Calculated properties

Within r2SCAN+rVV10, the etch step (*O)2Si(CH3)2 + HF(g) + H2O(g) → (*O)2SiF(CH3) + CH4(g) + H2O(g) (HF replacing CH3, with H2O as the proton's relay) on amorphous SiO2 with 4.1 Si-CH3 per nm² (at the Si that starts bonded to O at 1.64, O at 1.65, C at 1.84 and C at 1.85 Å, whose 1.85 Å bond breaks, 1.45 nm² cell) (remark: may include the release of crowding strain; one patch of a glass that a learned potential made; one site of one small amorphous model) is found to have a product Si-F bond length (new bond) of 1.59 Å.

Within r2SCAN+rVV10, the etch step (*Si)(*SiH)SiF2 + HF(g) → (*SiH)SiF3 + *SiH (HF breaking the Si-Si back bond; once the site has reacted with 1 HF) on H-Si(110) surface with each top Si atom singly terminated (lateral cell size: 1.25 nm²) is found to have a product Si-F bond length (new bond) of 1.59 Å and a product Si-H bond length (new bond) of 1.49 Å.

Within r2SCAN+rVV10, the etch step F(g) → F (on the site's own Si), with the surface's Ge-Si (the named bond) parted (the first reaction of F• near the Si-Ge back bond of (*Ge)2SiF2; once the site has reacted with 1 F2) on (100)-(2×1) Si₀.₅Ge₀.₅ with one F on each dimer atom (four-coordinate silicon site, initial bond distances 1.58 and 1.59 Å to fluorine, 2.37 and 2.37 Å to germanium, 1.22 nm² cell) (remark: a structure isn't fully relaxed; its electronic state is in doubt; one random arrangement of the alloy) is found to have a Si-F distance of the newly formed bond in the product of 1.58 Å.

Within r2SCAN+rVV10, the etch step (*N)2SiF2 + COF2(g) → (*N)SiF3 + *N(COF) (COF2 breaking the Si-N back bond; once the site has reacted with 1 HF; the site also has a dative bond to *NH2) on β-Si₃N₄(0001) with 6.0 × 10¹⁴ NH₂/cm² and 6.0 × 10¹⁴ NH/cm² (lateral cell size: 1.50 nm²) is found to have a product Si-F bond length (new bond) of 1.69 Å and a product N-C bond length (new bond) of 1.38 Å.

Within r2SCAN+rVV10, the etch step (*NH)2(*O)Si(OH) + HF(g) → (*NH)(*O)SiF(OH) + *NH2 (HF breaking the Si-N back bond, with a neighbouring group of the surface as the proton's relay) on amorphous Si₂N₂O terminated with 1.7 NH₂, 3.4 OH and 3.4 NH groups per nm² (fourfold-coordinated Si, initially 1.62/1.66 Å from its O neighbors and 1.70/1.73 Å from its N neighbors, 1.70 Å bond dissociates, 1.18 nm² simulation cell) (remark: its edge-sharing tetrahedra may be unusually reactive; one patch of a glass that a learned potential made; one site of one small amorphous model; the surface is metastable, as it has a lower form) is found to have a product Si-F bond length (new bond) of 1.59 Å, a length of the new N-H bond in the product (shorter of two) of 1.01 Å and a length of the new N-H bond in the product (longer of two) of 1.02 Å.